First-principles data

When O incorporated on the C sublattice in 4H-SiC [No. 186] (4H polytype, charge +1, spin 1/2, on the hexagonal site of C, about Cs symmetry, nucleus: C with 4 Si at 1.88 to 1.89 Å, 4.59 Å from the atom with the most spin) is calculated with DD-PBE0 on HSE06 geometries, the carbon-13 contact hyperfine coupling is 16.8 MHz, the ¹³C anisotropic hyperfine parameter b (A∥ = a + 2b) is 1.63 MHz and the spin density integrated over the atom's Voronoi cell is 0.017 electrons.